Calculated properties

Compound; Symmetry; System; Theory; Remark; Result
zinc-blende GaAs; -; +2% uniaxial deformation along [110]; RPBE; -; "E_strained − E_unstrained 4.351 meV per atom; axial stress under uniaxial loading (tensile positive) 1.849 GPa"
CuAu-ordered AlGaN2; -; +3% uniaxial deformation along [001]; DFT-LDA; -; E_strained − E_unstrained 5.319 meV per atom
zinc-blende SiGe; F-43m; (110) plane strained biaxially by +2.4%, remaining dimensions unchanged; DFT (PBE); -; "E_strained − E_unstrained 14.24 meV per atom; mean biaxial stress (tension positive) 4.082 GPa"
cristobalite-like BPO4; -; +1% uniaxial deformation along [100]; MACE-MPA-0 (machine-learned potential); -; "E_strained − E_unstrained 0.425 meV per atom; axial stress under uniaxial loading (tensile positive) 1.235 GPa"
Hg2STe; P3m1; biaxial ε∥ = -1%, (0001) plane; Stillinger-Weber (force field); -; "E_strained − E_unstrained 1.274 meV per atom; mean biaxial stress (tension positive) -0.698 GPa"
Ba3P6N8O6; P-3; under +3% shear between [1-100] and [11-20]; MACE-MPA-0 (machine-learned potential); -; "E_strained − E_unstrained 2.639 meV per atom; shear stress τ 2.113 GPa"
SnTiBa2O6; P4/mmm; +1.5% uniaxial deformation along [110]; rigid-ion Morse (force field); -; "E_strained − E_unstrained 2.157 meV per atom; axial stress under uniaxial loading (tensile positive) 3.405 GPa"
SnGeSi2O8; C2; biaxial ε∥ = +1%, (010) plane; DFT (r2SCAN); -; "E_strained − E_unstrained 0.079 meV per atom; mean biaxial stress (tension positive) 0.389 GPa"
W4S7Se; P3m1; biaxial ε∥ = +0.8%, (0001) plane; PET-OMat-S+D3(BJ) (machine-learned potential); -; "E_strained − E_unstrained 1.884 meV per atom; mean biaxial stress (tension positive) 2.079 GPa"
Mo3NbSe8; Pmm2; (001) plane strained biaxially by -2.25%, remaining dimensions unchanged; PBE+D3(BJ); -; "E_strained − E_unstrained 9.994 meV per atom; mean biaxial stress (tension positive) -3.623 GPa"
SrFeCO2; P4/mmm; -4.5% uniaxial strain along [001], other dimensions held; DFT (PBEsol); doubtful; E_strained − E_unstrained 35.74 meV per atom
GaIn3Se2S2; P3m1; biaxial ε∥ = -3.6%, (0001) plane; PET-OMat-S+D3(BJ) (machine-learned potential); -; "E_strained − E_unstrained 20.87 meV per atom; mean biaxial stress (tension positive) -3.701 GPa"
ferroelectric orthorhombic HfO2; -; biaxial ε∥ = +1.5%, (001) plane; DFT (PBE); -; "E_strained − E_unstrained 6.313 meV per atom; mean biaxial stress (tension positive) 5.777 GPa"
BiSb3SeTe5; Cm; biaxial ε∥ = +1.2%, (100) plane; PBE+D3(BJ); -; "E_strained − E_unstrained 1.903 meV per atom; mean biaxial stress (tension positive) 0.818 GPa"
InGaNSb; R3m; +1% biaxial strain in the (0001) plane; MACE-MPA-0 (machine-learned potential); -; "E_strained − E_unstrained 1.243 meV per atom; mean biaxial stress (tension positive) 0.902 GPa"
In2Ag2SSe3; C2; -1.5% uniaxial deformation along [100]; PET-MAD-S 1.6 (machine-learned potential); -; "E_strained − E_unstrained 0.536 meV per atom; axial stress under uniaxial loading (tensile positive) -0.410 GPa"
AuPt; P4/mmm; biaxial ε∥ = -1%, (110) plane; EAM (force field); -; "E_strained − E_unstrained 2.066 meV per atom; mean biaxial stress (tension positive) -2.069 GPa"
double perovskite MoCoBa2O6; -; biaxial ε∥ = -2%, (001) plane; DFT (r2SCAN); doubtful: the cells may differ in a second way, such as a distortion that only some of them made, so their differences needn't come from the stated change; "E_strained − E_unstrained -14.97 meV per atom; mean biaxial stress (tension positive) -2.848 GPa; DOS within ~0.2 eV of EF 0.205 states/eV per atom"
Al4SbAs3; P-43m; -3% uniaxial deformation along [001]; GFN1-xTB (tight binding); -; "E_strained − E_unstrained 2.489 meV per atom; axial stress under uniaxial loading (tensile positive) -1.098 GPa"
NiAs-type MoN; P63/mmc; (11-20) plane strained biaxially by +1.6%, remaining dimensions unchanged; DFT (PBEsol); doubtful; E_strained − E_unstrained 14.13 meV per atom
BN; -; sheet, +1.2% uniaxial strain along a shortest lattice vector; HSEsol; doubtful: it includes the strain energy of another functional's geometry; E_strained − E_unstrained 8.537 meV per atom
Zn2CdMgO4; Amm2; -1% uniaxial deformation along [100]; DFT (PBE); -; "E_strained − E_unstrained 0.479 meV per atom; axial stress under uniaxial loading (tensile positive) -1.060 GPa"
SnSi5; P21/m; biaxial ε∥ = +1%, (001) plane; DFT (PBEsol); -; "E_strained − E_unstrained 2.464 meV per atom; mean biaxial stress (tension positive) 1.765 GPa"
TiZrSiGe; Pm; (001) plane strained biaxially by +1.5%, remaining dimensions unchanged; PET-OMAD-S (machine-learned potential); -; "E_strained − E_unstrained 7.004 meV per atom; mean biaxial stress (tension positive) 4.359 GPa"